First-principles data

Compound & Case & Method & Remark & Difference in gas-referenced transition-state energy between the covered and clean surfaces (covered − clean) [eV] \\
\hline
the reaction Ru(tmm)(CO)3* → Ru(CO)3* + tmm* on Ru(0001) precovered with 5.0 O per nm² & 1.59 nm² cell, tmm: trimethylenemethane & optB88-vdW//rev-vdW-DF2 & the same calculation in rev-vdW-DF2 missed its lab check on clean surfaces' barriers; DFT didn't follow the whole path; the clean surface's value is doubtful; it binds differently on the clean surface & 1.00 \\